Calculated properties

Crystal; Case; Theory; Remark; Stable defect charge state q from VBM to CBM of Si [e]
regular Si-Si bond with added NH near the interface of SiO2 on Si(001); 0.2 angstroms inside the SiO2 (amorphous) from interface 2; TASK; "one site in one model; shallow levels aren't counted; a lower structure may be missing"; 0.00
regular Hf atom (as a self-trapping site) near the interface of HfO2/SiO2 on Si(110); 1.8 Å deep in a-HfO2, measured from interface 3, the 2nd SiO2/HfO2 interface, 5-fold O-coordinated site; TASK; "one site in one model; shallow levels aren't counted"; 0.00
Si dangling bond with N, N, O back bonds plus an extra CH3, near the interface of Si4O5N2 and Si(001); 1.9 angstroms inside the Si4O5N2 (amorphous) from interface 1; HSE06; "one site in one model; shallow levels aren't counted; a lower structure may be missing"; 0.00